First-principles data

crystal & space group & method & DOS near E$_F$ (about ±0.4 eV) [states/eV per atom] \\
\hline
tetragonal PdSi$_2$Ti$_2$ & P4/mbm & HSE12s & 0.380 \\
hexagonal AuCu$_2$ & P6$_3$/mmc & GGA-PBEsol & 0.325 \\